With DFT (PBEsol), we obtain for a (1 1 0)-oriented surface of MoCo$_{3}$Al$_{2}$ (P4/mmm) (film 3.9 angstroms in thickness) (remark: doubtful) a largest local magnetic moment (spin contribution) of 1.048 Bohr magnetons.

Calculations on Cu$_{2}$FeSiSe$_{4}$ (Fmm2) with DFT (r2SCAN) yield a largest local magnetic moment (spin contribution) of 3.363 Bohr magnetons.

Calculations on a neutral indium monovacancy (V$_\text{In}$) (site 3 of 4) in In$_{2}$AlN$_{3}$ (P3m1) (calculated in a cell of 36 atoms) with DFT (r2SCAN) (remark: doubtful) yield a largest local magnetic moment (spin contribution) of 0.508 Bohr magnetons.

With HSE12s, we obtain for Mg$_{6}$VCrO$_{8}$ (P4/mmm) a largest local magnetic moment (spin contribution) of 3.412 Bohr magnetons.